HCl adsorbed on α-quartz SiO2(10-10) with 7.6 vicinal silanols per nm², undissociated, 0.76 molecules/nm² / rev-vdW-DF2//r²SCAN+rVV10 (remark: the same calculation in r2SCAN+rVV10 missed its lab check) / binding energy to the surface (negative if bound): -0.37 eV